* zinc-doped CuInSe2 with a dopant concentration of 10^15.7 cm⁻³, grown at 450 °C with anion and copper shares of 0.8 and 1 respectively: our DFT code (r2SCAN) log10 hole carrier concentration (cm-3) 20.69, log₁₀ of the charge carried by compensating defects in e per cm³ 15.1, chemical potential excess over saturation -0.861 eV
* ZnTe:Li (N_Li = 10^15.6 cm⁻³, T_growth = 1000 °C, anion share = 0.7): HSE (33% exact exchange) defect energies in mass action log10 hole carrier concentration (cm-3) 17.60, log₁₀ of the charge carried by compensating defects in e per cm³ 13.07, log₁₀ of the solute saturation concentration in cm⁻³ 20.46, chemical potential excess over saturation -1.38 eV
* CuI–40% CuBr solid solution with 10^18.5 cm⁻³ Li doping, grown at 200 °C (anion share 1): VASP (PBEsol with hybrid band edges) log10 hole carrier concentration (cm-3) 18.37, log₁₀ of the charge carried by compensating defects in e per cm³ 17.12
* WS2–MoS2 alloy (30% MoS2) doped with Ta to 10^20.7 cm⁻³, grown at 900 °C, anion share 0.7 and a hydrogen partial pressure of 10^−4 bar, with a post-growth anneal at 550 °C: VASP (PBEsol with hybrid band edges) (remark: hydrogen from H2 or its compound with the anion, whichever gives it the lower chemical potential) log10 hole carrier concentration (cm-3) 20.70, log₁₀ of the solute saturation concentration in cm⁻³ 20.53, chemical potential excess over saturation 0.191 eV
* WSe2:Nb (N_Nb = 10^20.6 cm⁻³, T_growth = 1100 °C, anion share = 0.66): HSE06 defect energies in mass action log10 hole carrier concentration (cm-3) 20.60, log₁₀ of the solute saturation concentration in cm⁻³ 21.03, chemical potential excess over saturation -0.291 eV
* GaAs–32% AlAs solid solution with 10^17.4 cm⁻³ Be doping, grown at 700 °C (anion share 0.5): HSE (33% exact exchange) defect energies in mass action log10 hole carrier concentration (cm-3) 17.35, chemical potential excess over saturation -0.729 eV
* SnS:Ag ([Ag] = 10^20.3 cm⁻³, growth temperature 700 °C, anion share 1): HSE (33% exact exchange) defect energies in mass action log10 hole carrier concentration (cm-3) 20.30, log₁₀ of the charge carried by compensating defects in e per cm³ 17.88, chemical potential excess over saturation 0.0230 eV
* magnesium-doped CuScO2 with a dopant concentration of 10^18 cm⁻³, annealed at 510 °C after growth at 510 °C, an anion share of 0.53, a copper share of 1 and a hydrogen partial pressure of 10^−1.5 bar: HSE06 defect energies in mass-action equilibrium (remark: hydrogen from H2 or its compound with the anion, whichever gives it the lower chemical potential) log10 hole carrier concentration (cm-3) 17.32, log₁₀ of the charge carried by compensating defects in e per cm³ 13.21, chemical potential excess over saturation -0.0904 eV
* GaAs:Be (N_Be = 10^19.5 cm⁻³, T_growth = 950 °C, anion share = 0.5): HSE (33% exact exchange) defect energies in mass action log10 hole carrier concentration (cm-3) 19.50, log₁₀ of the charge carried by compensating defects in e per cm³ 15.39, log₁₀ of the solute saturation concentration in cm⁻³ 20.22, chemical potential excess over saturation -0.361 eV
* GaSe, doped with 10^18.05 cm⁻³ Cd and 10^20.7 cm⁻³ Te, grown at 900 °C with anion share 1: HSE06 defect energies in mass-action equilibrium log10 hole carrier concentration (cm-3) 16.45, log₁₀ of the charge carried by compensating defects in e per cm³ 15.77
* WS2, doped with 10^19 cm⁻³ Ta, grown at 900 °C with anion share 0: VASP (PBEsol with hybrid band edges) log10 hole carrier concentration (cm-3) 17.64, chemical potential excess over saturation -0.799 eV
* CuI grown at 350 °C and anion share 0.75 with Zn and Cd doping concentrations of 10^15.1 and 10^15 cm⁻³: VASP (PBEsol with hybrid band edges) log10 hole carrier concentration (cm-3) 19.14, acceptor binding energy 0.150 eV, chemical potential excess over saturation -0.632 eV
* 4H-SiC:Al ([Al] = 10^18.4 cm⁻³, growth temperature 1900 °C, anion share 0.8): our DFT code (r2SCAN) log10 hole carrier concentration (cm-3) 17.75, acceptor binding energy 0.160 eV, log₁₀ of the charge carried by compensating defects in e per cm³ 12.78, chemical potential excess over saturation -1.47 eV
* AlSb:Si (N_Si = 10^18.5 cm⁻³, T_growth = 900 °C, anion share = 0.2): VASP (PBEsol) log10 hole carrier concentration (cm-3) 18.50, log₁₀ of the solute saturation concentration in cm⁻³ 19.84, chemical potential excess over saturation -0.443 eV
* GaP, doped with 10^19 cm⁻³ Be, grown at 1000 °C with anion share 0.5: VASP (PBEsol with hybrid band edges) log10 hole carrier concentration (cm-3) 18.99, acceptor binding energy 0.0392 eV, log₁₀ of the charge carried by compensating defects in e per cm³ 17.23, chemical potential excess over saturation -0.279 eV
* crystal of GaSb with zinc doping of 10^19.26 per cm³, thermally annealed at 350 °C following 400 °C growth at anion share 0.5 under hydrogen at 10^−4 bar: VASP (PBEsol) log10 hole carrier concentration (cm-3) 19.29, log₁₀ of the solute saturation concentration in cm⁻³ 20.48, chemical potential excess over saturation -0.509 eV